Calculated properties

## silicon carbide in Cm, no. 8, (010) surface plane, 4.4 Å thin film
non-SCC DFTB (tight binding) results
surface formation energy: 1.01 J/m²
experiment: SiC (phase not stated): mean surface energy 2.8 J/m² (ceramic)